First-principles data

crystal  symmetry  case  functional  remark  top zone-centre optical mode [cm⁻¹]
cubic Ba2AuP  Fm-3m, cubic  +0.75% biaxial strain in the (111) plane  DFT (PBEsol)  without LO-TO splitting  150
hexagonal BaCuAs  P-6m2, hexagonal  -  PET-OMat-S (machine-learned potential)  without LO-TO splitting  167
tetragonal Y2O2ClBr  P4mm, tetragonal  on the lattice of La2O2ClBr  DFT (PBEsol)  without LO-TO splitting  448
Ti4GaSn  P-6m2  -  hybrid DFT (HSE06)  without LO-TO splitting  318
SrCu2Sn  R-3m  -  MACE-MPA-0 (machine-learned potential)  without LO-TO splitting  189
tetragonal LaTi2Ni  P4/mmm, tetragonal  on the lattice of LaSc2Ni  BEEF-vdW  without LO-TO splitting  185
orthorhombic Ra3BaO4  Cmmm, orthorhombic  -  DFT (PBEsol)  without LO-TO splitting  373
Al3GaC2O2  Fmm2  -1.6% uniaxial strain along [010]  DFT (PBEsol)  without LO-TO splitting  803
tetragonal Nb5Fe  P4/mmm, tetragonal  -  MACE-MPA-0 (machine-learned potential)  without LO-TO splitting  235
monoclinic Cu3Sn4  C2/m, monoclinic  +1.12% shear strain between [100] and [010]  DFT (r2SCAN)  without LO-TO splitting  184
rhombohedral ordered In0.4Al0.6N  R3m, rhombohedral  at 20 GPa  r2SCAN+D4  without LO-TO splitting  951
rhombohedral CoPdGe4  R-3m, rhombohedral  -2% biaxial strain in the (0001) plane  PET-OMat-S (machine-learned potential)  without LO-TO splitting  249